DFT results

WTeO6 (R-3) by SCAN+rVV10 (remark: doubtful: it includes the strain energy of another functional's geometry) => energy relative to the composition-weighted average of TeO₃ and WO₃ in their R-3c forms 3.369 meV/atom